{"compound": "La6Zn4O13", "space_group": "Cm", "method": "r2SCAN+U", "calculated E_gap [eV]": 2.0}
{"compound": "tetragonal Li2PbMgSn2O8", "space_group": "P4_32_12", "method": "r2SCAN meta-GGA", "shear modulus of elasticity [GPa]": 61, "Young's modulus (Y) [GPa]": 151}
{"compound": "hexagonal V2CN", "space_group": "P6_3/mmc", "method": "r2SCAN meta-GGA", "enthalpy of formation [eV atom⁻¹]": -0.9}
{"compound": "Cr2B9P13", "space_group": "Amm2", "method": "HSE06 hybrid DFT", "calculated E_gap [eV]": 0.5}
{"compound": "HfZr3Pd2", "space_group": "Fmm2", "method": "r2SCAN meta-GGA", "density [g/cm³]": 9.17, "E_compound − E_competing phases [meV/atom]": 24, "E_coh per atom [eV atom⁻¹]": 5.75, "DOS at EF [per eV per atom]": 0.77}
{"compound": "monoclinic AgMg3PdVO4(PO4)2", "space_group": "C2/c", "method": "r2SCAN+rVV10", "density [g/cm³]": 4.39, "E_compound − E_competing phases [meV/atom]": 13, "E_coh per atom [eV atom⁻¹]": 5.37}
{"compound": "Mg2MoN3", "space_group": "C2/m", "method": "r2SCAN meta-GGA", "enthalpy of formation [eV atom⁻¹]": -0.9}
{"compound": "trigonal Pd2Cu", "space_group": "P-3m1", "system": "spin-restricted", "method": "r2SCAN meta-GGA", "enthalpy of formation [eV atom⁻¹]": -0.1}
{"compound": "Fe9Ni16Hg4Bi", "space_group": "P4/mmm", "method": "r2SCAN meta-GGA", "density [g/cm³]": 9.69, "E_compound − E_competing phases [meV/atom]": 263, "E_coh per atom [eV atom⁻¹]": 3.85, "DOS at EF [per eV per atom]": 0.67}
{"compound": "rhombohedral SrSc6Hf7N14", "space_group": "R-3", "method": "r2SCAN meta-GGA", "magnetic moment [μB/atom]": 0.0}
{"compound": "tetragonal TlLaMgTeO6", "space_group": "P4/nmm", "system": "(001)-oriented surface", "method": "r2SCAN+rVV10", "surface formation energy [J/m2]": 0.9}
{"compound": "SrNb3O6", "space_group": "P6322", "method": "r2SCAN meta-GGA", "cell volume per atom [Å^3/atom]": 14}
{"compound": "orthorhombic CuInSe2", "space_group": "Pbam", "method": "r2SCAN+rVV10", "density [g/cm³]": 5.72, "E_compound − E_competing phases [meV/atom]": 35, "E_coh per atom [eV atom⁻¹]": 3.55, "experimental value": "CuInSe2 (I-42d): cohesive energy 3.239 eV per atom (heat of atomization); CuInSe2 (chalcopyrite, I-42d): density 5.77 g/cm³"}
{"compound": "Bi12SnO20", "space_group": "I23", "method": "r2SCAN meta-GGA", "cell volume per atom [Å^3/atom]": 16}
{"compound": "cubic Sc4Ru3Ga", "space_group": "Im-3m", "method": "r2SCAN meta-GGA", "cell volume per atom [Å^3/atom]": 17}
{"compound": "orthorhombic CuNb2O6", "space_group": "Pbcn", "method": "r2SCAN meta-GGA", "density [g/cm³]": 5.64, "E_compound − E_competing phases [meV/atom]": 6, "E_coh per atom [eV atom⁻¹]": 6.17, "experimental value": "CuNb2O6 (phase not stated): density 5.6 g/cm³"}
{"compound": "tetragonal KSr2Ti2TaN6", "space_group": "P4/nmm", "method": "r2SCAN meta-GGA", "density [g/cm³]": 5.21, "E_coh per atom [eV atom⁻¹]": 5.62}
{"compound": "tetragonal Cd2HfO4", "space_group": "P4_122", "system": "(001)-oriented surface", "method": "r2SCAN meta-GGA", "remark": "may be polar", "surface formation energy [J/m2]": 1.4}
{"compound": "YWB4", "space_group": "Cmmm", "method": "r2SCAN+rVV10", "enthalpy of formation [eV atom⁻¹]": -0.6}
{"compound": "tetragonal Hf2GaSb3", "space_group": "P-4m2", "method": "r2SCAN meta-GGA", "magnetic moment [μB/atom]": 0.0}
{"compound": "rhombohedral Li5Mn6O16", "space_group": "R32", "method": "r2SCAN meta-GGA", "enthalpy of formation [eV atom⁻¹]": -1.9}
{"compound": "monoclinic BiSc3Ge6Se12", "space_group": "C2/m", "method": "r2SCAN+rVV10", "cell volume per atom [Å^3/atom]": 24}
{"compound": "tetragonal NaV11S2", "space_group": "P4/mmm", "method": "r2SCAN meta-GGA", "enthalpy of formation [eV atom⁻¹]": -0.3}
{"compound": "Cd4Zn4S7", "space_group": "F-43m", "method": "r2SCAN meta-GGA", "shear modulus of elasticity [GPa]": 25, "Young's modulus (Y) [GPa]": 67}